We ran r2SCAN+rVV10 on O substituting for F (5-fold site) in FrRbMnF5 (Pmmm) (1 in 20) and found that its net magnetic moment of the simulation cell (spin only) is 1 μB and its highest spin moment of any atom is 3.410 μB.